DFT results

TaMoSi2C4 [P3m1], (11-20) surface, 7.8 Å film | r²SCAN | mean nearest-neighbor separation: 1.897 Å | film thickness t from the outermost nuclear positions: 6.626 Å | smallest interatomic separation: 1.764 Å